[LDA] perovskite CdVO3 (remark: doubtful): relative total energy (Cmcm phase taken as zero) = -78.67 meV per atom
[LDA] cubic LaAlO3 (Pm-3m, no. 221) (remark: doubtful: it includes the strain energy of another functional's geometry): relative total energy (Cmcm phase taken as zero) = -107.1 meV per atom